Computed values

r2SCAN gives YPdGa3 [Pnma] a Pd–Ga nearest-neighbor distance of 2.47 Å and an Y–Ga nearest-neighbor distance of 2.98 Å.